Simulation summary

| formula | symmetry | system | method | volume [Å^3/atom] |
|---|---|---|---|---|
| trigonal Mg₂Pd₃Sb | #164 | (0001)-plane biaxial strain: +1.2% | HSE06 hybrid DFT | 16.8 |
| rhombohedral ordered HgSe₀.₈Te₀.₂ | #160 | ε_[0001] = -1.2%, uniaxial | DFT (PBEsol) | 29.8 |
| cubic KRbSe | #216 | - | SevenNet-0 (machine-learned potential) | 41.8 |
| Ca2IrInN | P4/mmm | - | HISS | 20.0 |
| trigonal ordered HfPtSe₃.₅Te₀.₅ | #156 | - | rVV10 | 24.7 |
| RbNiSe2 | I-4m2 | - | DFT-LDA | 23.4 |
| rhombohedral NaAlTe₂ | #166 | - | MS-B86bl | 27.7 |
| triclinic ordered Ga₂SeTe₁.₅S₀.₅ | #1 | - | DFT (PBEsol) | 27.3 |